threefold-coordinated Si with two C and one N neighbours and an unpaired dangling bond, near the nitrided SiO$_{2}$/4H-SiC(11-20) interface, 0.6 Å into the 4H-SiC from interface 1, total charge 0, reaction: Si• + H2O → Si-OH + H
functional: HSE06 hybrid DFT
remark: one path at one site in one model; the bonds that change differ from those named; not checked against measurements
energy of the transition state relative to the neutral dangling bond alone and H2O in the gas: 0.93 eV
energy of the final state relative to the neutral dangling bond alone and H2O in the gas: 0.03 eV